Computed values

* monoclinic Se$_3$TeZn$_4$ (#8): r²SCAN ⟨ε$_∞$⟩ 6.707, direction-averaged n(0) 2.590
* rhombohedral Mg$_2$O$_6$SbY (#148): EV93 ⟨ε$_∞$⟩ 3.376, direction-averaged n(0) 1.837, birefringence n$_∥$ − n$_⊥$ relative to the optic axis 0.016
* NaLi3Sr2Se4 (Cm): GGA-PBEsol ⟨ε$_∞$⟩ 4.791, direction-averaged n(0) 2.189
* LaYO2H2 (P-4m2), 2 + 2 superlattice: GGA-PBEsol ⟨ε$_∞$⟩ 4.997, direction-averaged n(0) 2.235, birefringence n$_∥$ − n$_⊥$ relative to the optic axis 0.006
* monoclinic Bi$_3$BrI$_2$Sr$_6$ (#12): GGA-PBEsol (remark: doubtful) ⟨ε$_∞$⟩ 7.649, direction-averaged n(0) 2.766
* orthorhombic Al$_2$SSe$_2$ (#44): GGA-PBEsol ⟨ε$_∞$⟩ 5.790, direction-averaged n(0) 2.406
* RbInI2 (C2/c): GGA-PBEsol ⟨ε$_∞$⟩ 4.848, direction-averaged n(0) 2.202
* monoclinic Ge$_2$MgO$_6$Zn (#15): GGA-PBEsol ⟨ε$_∞$⟩ 3.791, direction-averaged n(0) 1.947
* orthorhombic BaBr$_2$I$_2$Sr (#31): GGA-PBEsol ⟨ε$_∞$⟩ 4.369, direction-averaged n(0) 2.090
* orthorhombic InO$_3$Sb (#62): GGA-PBEsol ⟨ε$_∞$⟩ 6.266, direction-averaged n(0) 2.503
* rhombohedral Hf$_2$O$_6$PbSn (#160): LDA ⟨ε$_∞$⟩ 5.744, direction-averaged n(0) 2.397, birefringence n$_∥$ − n$_⊥$ relative to the optic axis -0.073
* LiIrSe2 (R-3m): r2SCAN+D3(BJ) (remark: doubtful) ⟨ε$_∞$⟩ 11.51, direction-averaged n(0) 3.393
* monoclinic AgNaS$_4$Y$_2$ (#6): r²SCAN ⟨ε$_∞$⟩ 5.345, direction-averaged n(0) 2.312
* triclinic GaGeNaSSe$_3$ (#1): GGA-PBEsol ⟨ε$_∞$⟩ 5.864, direction-averaged n(0) 2.421
* tetragonal BeSe$_2$Zn (#122): LDA ⟨ε$_∞$⟩ 6.757, direction-averaged n(0) 2.599, birefringence n$_∥$ − n$_⊥$ relative to the optic axis -0.036
* hexagonal IrKO$_2$ (#194): HLE16 ⟨ε$_∞$⟩ 5.905, direction-averaged n(0) 2.430